DFT results

r²SCAN+rVV10 predicts that the Zr₃CoNi₂Al₃ (10-10) surface in P-62m, hexagonal (17.6 Å thick film) has a density of states within about 0.2 eV of the Fermi energy of 0.712 states/eV per atom.
HSE06 hybrid DFT gives Ta3W4N7 in P-6m2 a density of states within about 0.4 eV of the Fermi energy of 0.349 states/eV per atom, a Hill shear modulus of 219.0 GPa, a polycrystalline Young's modulus (Hill) of 555.0 GPa, an elastic constant C11 of 703.5 GPa, an elastic constant C12 of 188.5 GPa and an elastic constant C13 of 252.0 GPa.
r2SCAN meta-GGA predicts that ZrWMo₂S₈ in P-6m2, hexagonal has a density of states within about 0.4 eV of the Fermi energy of 0.137 states/eV per atom.
mBJ predicts that a neutral zinc vacancy defect (4-fold site) in Zn₂HfO₄ in Imma, orthorhombic (supercell size: 28 atoms) has a computed largest gap near E_F of 3.102 eV and a computed E_gap (HOMO-LUMO) of 0.000 eV.
r²SCAN+D4 gives bismuth replacing tellurium (site 7 of 8) in Hg₁₀SSeTe₈ in P1, triclinic (1/16 substitution) (remark: doubtful: the moment doesn't fit the electron count, so bands are partly filled on this k-mesh) a total spin moment m_s of the cell of 0.556 Bohr magnetons and a max. atomic spin moment m_s of 0.123 Bohr magnetons.
r2SCAN meta-GGA gives NaLi₂Lu₃Rh₃Sb₃ in Imm2, orthorhombic a hole effective mass (harmonic mean over directions) of 0.213 m_e, a Hill shear modulus of 53.19 GPa, a polycrystalline Young's modulus (Hill) of 136.5 GPa, a mixing energy relative to LiLuRhSb and NaLuRhSb in the F-43m structure of 4.938 meV/atom, a Poisson's ratio (Voigt–Reuss–Hill average) of 0.284 and a polycrystalline longitudinal sound velocity of 4.296 km/s.
GAM predicts that a neutral nitrogen interstitial in TaNb₇ in I4/mmm, tetragonal (supercell size: 32 atoms) has a density of states within about 0.4 eV of the Fermi energy of 1.263 states/eV per atom.
rVV10 gives a sheet of ThNAt in P4/nmm (3 layers) a conduction band minimum below the vacuum level of 3.18 eV.
TM predicts that Ag substituting for Au (site 1 of 4) in Au4In3Sn3 in P3m1 (1 in 12) has a density of states within about 0.4 eV of the Fermi energy of 0.371 states/eV per atom.
r2SCAN meta-GGA predicts that LiAg2VS3Se in Cm has a hole effective mass (harmonic mean over directions) of 0.733 m_e, a median of the energy distribution of optical transitions of 4.485 eV and a mixing energy relative to Ag₃VS₃Se and Li₃VS₃Se in the R3m structure of -11.65 meV/atom.
DFT-LDA predicts that magnesium replacing aluminum (site 2 of 6) in GaAl₆NP₆ in Cm, monoclinic (1/18 substitution) (remark: doubtful: it includes the strain energy of another functional's geometry) has a substitutional energy of 1.29 eV.
MGGAC predicts that a (100) film of Pd7Cu5 (about 7 Å thick ({10-10} on the underlying hexagonal axes), with Ni for the outermost Cu) has a work function φ of 4.91 eV.
DFT (PBEsol) gives Al₅P₄As in Cm, monoclinic (remark: without LO-TO splitting) a highest-frequency Γ mode without LO–TO splitting of 435 cm^-1.
SevenNet-0 (machine-learned potential) predicts that V3Ni in Pm-3n has a K_0 of 159 GPa.
rev-vdW-DF2 predicts that a neutral strontium vacancy defect (site 1 of 5) in Sr₅Ca₃Si₄ in Pm, monoclinic (supercell size: 24 atoms) (remark: doubtful: the moment doesn't fit the electron count, so bands are partly filled on this k-mesh) has a total spin moment m_s of the cell of 1.596 Bohr magnetons and a max. atomic spin moment m_s of 0.120 Bohr magnetons.
SevenNet-0 (machine-learned potential) gives FeCo₄ in P-6m2, hexagonal a Hill shear modulus of 54.61 GPa, a polycrystalline Young's modulus (Hill) of 146.5 GPa, an elastic constant C11 of 222.7 GPa, an elastic constant C12 of 123.4 GPa, an elastic constant C13 of 90.17 GPa and an elastic constant C33 of 341.9 GPa.